Calculated properties

Crystal & Space group & Case & Theory & Remark & Result \\
\hline
monoclinic zirconia & - & La-La pair (La_{Zr}–La_{Zr}), charge -1, spin 1/2, about C1 symmetry, nucleus: Zr with 7 O at 2.07 to 2.20 Å, 2.18 Å from the atom with the most spin & PBEsol on HSE06 geometries & this charge is never the stable one & Voronoi spin population of the atom -0.014 electrons \\
zinc-blende GaP & F-43m & Cd on Ga's site next to interstitial H, charge -1, spin 1/2, about C3v symmetry, nucleus: P with 3 Ga at 2.32 to 2.33 Å and 1 Cd at 2.50 Å, 5.6 Å from the atom with the most spin, mean of 3 alike & DD-PBE0 on HSE06 geometries & this charge is never the stable one & Voronoi spin population of the atom 0.021 electrons \\
monoclinic hafnium oxide & P2_1/c, no. 14 & vacancy-S pair (V_{O}–S_{O}), charge -1, spin 1/2, on the O site with 3 Hf at a mean 2.08 Å and the O site with 3 Hf at a mean 2.08 Å, about C1 symmetry, nucleus: Hf with 6 O at 2.03 to 2.30 Å and 1 S at 3.32 Å, 3.87 Å from the atom with the most spin & HSE06 & this charge is never the stable one & Voronoi spin population of the atom -0.026 electrons; spin-up minus spin-down s occupation in the atom's PAW sphere -0.001 electrons; net p-electron spin within the atom's projector augmented-wave sphere -0.001 electrons; d-orbital spin population in the atom's PAW sphere -0.015 electrons \\
wurtzite gallium nitride & - & Pt-for-Ga substitution (Pt_{Ga}), charge -1, spin 1, about C3v symmetry, nucleus: Ga with 4 N at 1.93 to 1.95 Å, 6.38 Å from the atom with the most spin, mean of 6 alike & r2SCAN on HSE06 geometries & - & Voronoi spin population of the atom 0.001 electrons \\
diamond cubic Si & Fd-3m & Bi on Si's site next to Pt on Si's site, charge 0, spin 1/2, about Cs symmetry, nucleus: Si with 4 Si at 2.35 to 2.36 Å, 5.6 Å from the atom with the most spin & PBEsol on HSE06 geometries & the ground state is unsure & Voronoi spin population of the atom 0.026 electrons \\
HfSiO4 & I41/amd & Cu on Hf's site, charge +1, spin 2, about C1 symmetry, nucleus: Cu with 5 O at 1.93 to 2.06 Å, part of the defect and with the most spin & r2SCAN on HSE06 geometries & a lower, rearranged state exists & Voronoi spin population of the atom 1.024 electrons \\
α-quartz germanium dioxide & P3_121, no. 152 & vacancy-Hf pair (V_{Ge}–Hf_{Ge}), charge -1, spin 1/2, about C1 symmetry, nucleus: Hf with 6 O at 1.97 to 2.57 Å, part of the defect, 2.57 Å from the atom with the most spin & r2SCAN on HSE06 geometries & - & Voronoi spin population of the atom -0.004 electrons \\
hexagonal lanthanum oxide & - & Fe-for-La substitution (Fe_{La}), charge 0, spin 5/2, about C3v symmetry, nucleus: La with 7 O at 2.33 to 2.74 Å, 3.36 Å from the atom with the most spin, mean of 3 alike & r2SCAN on HSE06 geometries & - & Voronoi spin population of the atom 0.002 electrons \\
rutile SnO2 & P42/mnm & Sc on Sn's site, charge 0, spin 1/2, about Cs symmetry, nucleus: Sc with 6 O at 2.02 to 2.26 Å, part of the defect, 2.26 Å from the atom with the most spin & PBEsol on HSE06 geometries & - & Voronoi spin population of the atom -0.009 electrons \\
β-gallium oxide & C2/m, no. 12 & Ag-for-Ga substitution (Ag_{Ga}), charge -1, spin 1/2, on the Ga site with 6 O at a mean 2.00 Å, about C1 symmetry, nucleus: Ag with 6 O at 2.08 to 2.41 Å, part of the defect and with the most spin & r2SCAN on HSE06 geometries & - & Voronoi spin population of the atom 0.511 electrons \\
zinc blende indium phosphide & F-43m, no. 216 & vacancy-S pair (V_{P}–S_{P}), charge +1, spin 1/2, about C1 symmetry, nucleus: P with 4 In at 2.54 to 2.56 Å, 2.56 Å from the atom with the most spin & PBEsol on HSE06 geometries & this charge is never the stable one & Voronoi spin population of the atom 0.073 electrons \\
ordered Hf0.5Zr0.5O2 & Pc, no. 7 & O-Ta pair (O_{i}–Ta_{Hf}), polar orthorhombic phase, Hf and Zr in alternate (001) planes, charge -2, spin 1/2, about C1 symmetry, nucleus: Zr with 7 O at 2.03 to 2.30 Å, 3.42 Å from the atom with the most spin & DD-PBE0 on HSE06 geometries & - & Voronoi spin population of the atom 0.009 electrons \\
zinc blende Si0.5Ge0.5 & F-43m, no. 216 & Tc-for-Si substitution (Tc_{Si}), an ordered alloy, charge 0, spin 1/2, about D2d symmetry, nucleus: Ge with 3 Si at 2.40 to 2.41 Å and 1 Tc at 2.42 Å, 2.42 Å from the atom with the most spin, mean of 4 alike & PBEsol on HSE06 geometries & another electronic state than HSE06's; not a gapped ground state in this method & Voronoi spin population of the atom 0.000 electrons \\
diamond-cubic germanium & - & substitutional W (W_{Ge}), at the measured lattice, charge -1, spin 1/2, about D2d symmetry, nucleus: Ge with 4 Ge at 2.45 Å, 8.01 Å from the atom with the most spin, mean of 4 alike & r2SCAN on HSE06 geometries & - & Voronoi spin population of the atom 0.002 electrons \\
4H-silicon carbide & - & complex formed by an interstitial F atom and a vanadium-for-Si substitution, 4H polytype, charge -1, spin 1/2, on the hexagonal site of Si, about Cs symmetry, nucleus: V with 1 F at 1.89 Å and 4 C at 1.99 to 2.03 Å, part of the defect and with the most spin & PBEsol on HSE06 geometries & a mean over unlike nuclei or directions & Voronoi spin population of the atom 0.898 electrons \\
sapphire (alumina) & - & Si-Ge pair (Si_{Al}–Ge_{Al}), charge -1, spin 1/2, about C3 symmetry, nucleus: Si with 6 O at 1.77 to 1.87 Å, part of the defect, 3.29 Å from the atom with the most spin & HSE06 & this charge is never the stable one & Voronoi spin population of the atom -0.001 electrons; net p-electron spin within the atom's projector augmented-wave sphere -0.001 electrons \\